arsenic-sulfur glass (15 at.% As and 85 at.% S) | a learned potential | ρ: 2.313 g/cm3 | atomic number density: 36.20 atoms/nm³ | average CN: 2.15
Si<sub>23.9</sub>B<sub>15.9</sub>O<sub>37.3</sub>N<sub>22.9</sub> glass | r²SCAN+rVV10 (remark: a learned potential made the glass) | ρ: 2.319 g/cm3 | Young's modulus (Y): 89.7 GPa | average cation coordination: 3.58 | bond length averaged over all bonds: 1.588 angstrom | ΔE<sub>form</sub>: -2.02 eV atom⁻¹
Hf<sub>36.8</sub>Al<sub>1.9</sub>O<sub>30.6</sub>N<sub>30.6</sub> glass | r²SCAN+rVV10 (remark: a learned potential made the glass) | ρ: 9.738 g/cm3 | Young's modulus (Y): 166 GPa | average cation coordination: 5.78 | bond length averaged over all bonds: 2.124 angstrom | ΔE<sub>form</sub>: -2.66 eV atom⁻¹
amorphous Sb34Te66 | r²SCAN+rVV10 (remark: a learned potential made the glass) | ρ: 5.916 g/cm3 | Young's modulus (Y): 22.4 GPa | mean coordination number (MCN): 2.58 | bond length averaged over all bonds: 2.900 angstrom | ΔE<sub>form</sub>: 0.00921 eV atom⁻¹
amorphous Zn55Ga34Hf11 oxide | r²SCAN+rVV10 (remark: a learned potential made the glass) | ρ: 5.966 g/cm3 | Young's modulus (Y): 103 GPa | average cation coordination: 4.52 | bond length averaged over all bonds: 1.971 angstrom | ΔE<sub>form</sub>: -2.03 eV atom⁻¹
Al<sub>19.9</sub>Si<sub>9.3</sub>Ta<sub>6.4</sub>O<sub>64.4</sub> glass | a learned potential | ρ: 3.699 g/cm3 | atomic number density: 74.55 atoms/nm³ | mean coordination of the cations: 4.438
Al<sub>34.4</sub>Si<sub>4.7</sub>O<sub>60.9</sub> glass | r²SCAN+rVV10 (remark: a learned potential made the glass) | ρ: 3.084 g/cm3 | Young's modulus (Y): 148 GPa | average cation coordination: 4.56 | bond length averaged over all bonds: 1.791 angstrom | ΔE<sub>form</sub>: -3.18 eV atom⁻¹
non-crystalline cobalt-iron-boron (39 at.% Co, 33 at.% Fe and 28 at.% B) | DFT (r2SCAN) (remark: a learned potential made the glass) | ρ: 7.660 g/cm3 | mean coordination number (MCN): 12.0 | bond length averaged over all bonds: 2.392 angstrom | ΔE<sub>form</sub>: -0.0201 eV atom⁻¹